Computed values

Calculations on Ti3Mo2Cu (P-3m1) (keeping the Ti3Ni2Cu lattice) with r2SCAN yield a mean nearest-neighbour distance of 2.566 Å and a mean distance between the molybdenum site and the 11 closest atoms of 2.705 Å.
Calculations on hexagonal WC (P-6m2) (+1.5% biaxial strain in the (11-20) plane, other dimensions held) with r2SCAN yield a mean nearest-neighbour distance of 2.219 Å, a shortest W nearest-neighbour distance of 2.219 Å and a first-shell W bond distance (max.) of 2.230 Å.
With HSE06, we obtain for SiC (silicon carbide) (P3m1) (shear strain of +1.5% between the [11-20] and [0001] directions) a mean nearest-neighbour distance of 1.876 Å, a shortest C nearest-neighbour distance of 1.876 Å and a first-shell C bond distance (max.) of 1.889 Å.
Calculations on GeC2N4 (Pn-3m) (keeping the SiC2N4 lattice) with HSE06 yield a mean nearest-neighbour distance of 1.250 Å and a mean distance between the germanium site and the 4 closest atoms of 1.698 Å.
With PBEsol, we obtain for CrTi2MoN4 (R3m) (keeping the CrTi2ZrN4 lattice) a mean nearest-neighbour distance of 2.101 Å and a mean distance between the molybdenum site and the 6 closest atoms of 2.176 Å.
With r2SCAN, we obtain for FeGa (Pm-3m) a mean nearest-neighbour distance of 2.542 Å, a length of lattice vector a of 2.936 Å and a mean distance between the iron site and the 8 closest atoms of 2.542 Å.
Calculations on PrPtPdAl (P6_3mc) (keeping the PrPtPdIn lattice) with PBEsol yield a mean nearest-neighbour distance of 2.772 Å and a mean distance between the aluminum site and the 6 closest atoms of 2.731 Å.
With r2SCAN, we obtain for Ni2Al (Pnma) (keeping the Pd2Al lattice) a mean nearest-neighbour distance of 2.593 Å and a mean distance between the nickel site and the 13 closest atoms of 2.783 Å.
With r2SCAN, we obtain for CsCl-type YbIn (remark: doubtful) a mean nearest-neighbour distance of 3.266 Å, a length of lattice vector a of 3.771 Å and a mean distance between the indium site and the 8 closest atoms of 3.266 Å. Measurements on it find a = 3.814 Å (CsCl type, 298 K).
With HSE06, we obtain for Ba2SnTe3 (C2/c) ((001) in-plane biaxial strain of +1.5%, no out-of-plane cell relaxation) a mean nearest-neighbour distance of 3.250 Å, a shortest Ba nearest-neighbour distance of 3.475 Å and a first-shell Ba bond distance (max.) of 3.555 Å.
With r2SCAN+D3(BJ), we obtain for Zr2Sn3Se10 (C2/m) (+1.6% axial strain along [010] at fixed cross-section) a mean nearest-neighbour distance of 2.689 Å, a shortest Zr nearest-neighbour distance of 2.642 Å and a first-shell Zr bond distance (max.) of 2.774 Å.
With PBEsol, we obtain for BiVSe4 (Pnna) (keeping the BiTaSe4 lattice) a mean nearest-neighbour distance of 2.504 Å and a mean distance between the vanadium site and the 6 closest atoms of 2.521 Å.
Calculations on BaRhSbO6 (P-31c) (keeping the BaRhBiO6 lattice) with r2SCAN yield a mean nearest-neighbour distance of 2.077 Å and a mean distance between the antimony site and the 6 closest atoms of 2.024 Å.
With r2SCAN, we obtain for Hf2CS (P6_3/mmc) (keeping the Hf2CSe lattice) a mean nearest-neighbour distance of 2.424 Å and a mean distance between the sulfur site and the 6 closest atoms of 2.737 Å.
Calculations on SrNiCoSn2 (P4/nmm) (keeping the SrNiIrSn2 lattice) with r2SCAN yield a mean nearest-neighbour distance of 2.773 Å and a mean distance between the cobalt site and the 5 closest atoms of 2.638 Å.
With r2SCAN, we obtain for ordered In0.25Ga0.75As0.25Sb0.75 (P3m1) (keeping the InGa3PSb3 lattice) a mean nearest-neighbour distance of 2.592 Å and a mean distance between the arsenic site and the 4 closest atoms of 2.545 Å.
Calculations on C16Co2F24Se8 (P-1) (keeping the C16Co2F24S8 lattice) with r2SCAN+rVV10 yield a mean nearest-neighbour distance of 1.462 Å and an average distance from the Se site to its first coordination shell of 1.859 Å.
Calculations on Ga2SnGeO7 (Cm) (keeping the In2SnGeO7 lattice) with HSE06 yield a mean nearest-neighbour distance of 1.861 Å and a mean distance between the gallium site and the 6 closest atoms of 2.201 Å.
With PBEsol, we obtain for Mn4SnC2As (P-6m2) (keeping the Mn4GeC2As lattice) a mean nearest-neighbour distance of 2.096 Å and a mean distance between the tin site and the 6 closest atoms of 2.681 Å.
Calculations on CoNi2CuSn4 (P3m1) (shear strain of +3.38% between the [0001] and [11-20] directions) with r2SCAN yield a mean nearest-neighbour distance of 2.540 Å, a shortest Ni nearest-neighbour distance of 2.506 Å and a first-shell Ni bond distance (max.) of 2.659 Å.
Calculations on GeSi2 (P-3m1) ((0001) in-plane biaxial strain of +2.4%, no out-of-plane cell relaxation) with HSE06 yield a mean nearest-neighbour distance of 2.402 Å, a shortest Ge nearest-neighbour distance of 2.430 Å and a first-shell Ge bond distance (max.) of 2.483 Å.
Calculations on CaTiPb2O6 (P4mm) (keeping the BaTiPb2O6 lattice) with r2SCAN yield a mean nearest-neighbour distance of 2.089 Å and a mean distance between the calcium site and the 12 closest atoms of 2.932 Å.
Calculations on Al4N2AsSb (P-4m2) (keeping the Ga4N2AsSb lattice) with r2SCAN yield a mean nearest-neighbour distance of 2.147 Å and a mean distance between the aluminum site and the 2 closest atoms of 2.017 Å.
Calculations on AuZnInSe3 (Cm) (keeping the AgZnInSe3 lattice) with PBEsol yield a mean nearest-neighbour distance of 2.491 Å and a mean distance between the gold site and the 4 closest atoms of 2.579 Å.
With PBEsol, we obtain for FePd4 (I4/m) (spins 120° spiral) a mean nearest-neighbour distance of 2.694 Å.
Calculations on GeSi7C2 (Imm2) (+2.25% shear strain between [010] and [001]) with r2SCAN yield a mean nearest-neighbour distance of 2.080 Å, a shortest Ge nearest-neighbour distance of 2.307 Å and a first-shell Ge bond distance (max.) of 2.330 Å.
With PBEsol, we obtain for SrPtAu4 (P-6m2) (on the lattice of SrPtCu4) a mean nearest-neighbour distance of 2.611 Å and an average distance from the Au site to its first coordination shell of 2.561 Å.
Calculations on Ag3InSnBi (R3) (shear strain of +3% between the [0001] and [1-100] directions) with r2SCAN (remark: doubtful: the cells may differ in a second way, such as a distortion that only some of them made, so their differences needn't come from the stated change) yield a mean nearest-neighbour distance of 2.927 Å, a shortest In nearest-neighbour distance of 3.039 Å and a first-shell In bond distance (max.) of 3.616 Å.
With r2SCAN, we obtain for Au6In5 (C2/m) (-4.5% axial strain along [100] at fixed cross-section) a mean nearest-neighbour distance of 2.689 Å, a shortest Au nearest-neighbour distance of 2.682 Å and a first-shell Au bond distance (max.) of 3.643 Å.
Calculations on GeSc4Se7 (P-3m1) (+2.25% axial strain along [11-20] at fixed cross-section) with r2SCAN+rVV10 yield a mean nearest-neighbour distance of 2.674 Å, a shortest Se nearest-neighbour distance of 2.607 Å and a first-shell Se bond distance (max.) of 2.895 Å.
Calculations on Ta3Ni4 (I4/mmm) (+1.6% biaxial strain in the (110) plane, other dimensions held) with r2SCAN yield a mean nearest-neighbour distance of 2.582 Å, a shortest Ta nearest-neighbour distance of 2.581 Å and a first-shell Ta bond distance (max.) of 3.192 Å.
With PBEsol, we obtain for B2 NiMn (Pm-3m) (+2% uniaxial strain along [001], other dimensions held) a mean nearest-neighbour distance of 2.502 Å, a shortest Mn nearest-neighbour distance of 2.502 Å and a first-shell Mn bond distance (max.) of 2.502 Å.